DFT results

rock-salt MnN, Bi_Mn defect, 1 of 16 replaced by HSEsol (remark: not the ground state) → density of states within about 0.4 eV of the Fermi energy 0.212 states/eV per atom, spin polarization near the Fermi level 85.80 %, highest spin magnetic moment among all atomic sites 3.894 μ_B
trigonal V2Nb2C3Si [P3m1, #156], Ta_V defect (site 3 of 4), with 25% tantalum by HSE → density of states within about 0.4 eV of the Fermi energy 0.361 states/eV per atom
trigonal Ti2W4CN5 [P3m1, #156], V_Ti× defect (next to 6 N), supercell of 48 atoms by HSE → density of states within about 0.4 eV of the Fermi energy 0.327 states/eV per atom
rock-salt TiC, Cr_Ti defect, 1 of 16 replaced by GGA-PBEsol → density of states within about 0.4 eV of the Fermi energy 0.289 states/eV per atom
rhombohedral LaRhSn2 [R-3m, #166], Ag_Rh defect, 1 of 8 replaced by GGA-PBEsol → density of states within about 0.4 eV of the Fermi energy 0.491 states/eV per atom
Nb2CrFe3 [R-3m] by r²SCAN → density of states within about 0.4 eV of the Fermi energy 1.262 states/eV per atom
TiAl3-type VPt3, Hf_V defect, 1 of 9 replaced by GGA-PBEsol → density of states within about 0.4 eV of the Fermi energy 0.924 states/eV per atom, spin polarization near the Fermi level 11.80 %, total magnetic moment per cell 2.614 μ_B, highest spin magnetic moment among all atomic sites 0.454 μ_B
NbMoS2Se2 [Imm2] by r2SCAN+rVV10 → density of states within about 0.4 eV of the Fermi energy 0.354 states/eV per atom
Hf3VAl2C2 [P3m1], neutral V vacancy, 32-atom cell by HSE12s → density of states within about 0.4 eV of the Fermi energy 0.279 states/eV per atom
monoclinic Ti4Mo2Si5 [C2/c, #15], Ge_Si defect (next to 4 Mo, 3 Si and 3 Ti), 1 of 20 replaced by r2SCAN+SOC → density of states within about 0.4 eV of the Fermi energy 0.455 states/eV per atom
tetragonal Ti2TaNi2Al5 [P4/mbm, #127], Ta_Ni× defect, supercell of 40 atoms by HSE → density of states within about 0.4 eV of the Fermi energy 0.434 states/eV per atom
hexagonal LaCo [P63/mmc, #194], Au_Co defect, 1 of 16 replaced by GGA-PBEsol (remark: doubtful) → density of states within about 0.4 eV of the Fermi energy 0.871 states/eV per atom, spin polarization near the Fermi level -5.92 %, total magnetic moment per cell 4.536 μ_B, highest spin magnetic moment among all atomic sites 0.752 μ_B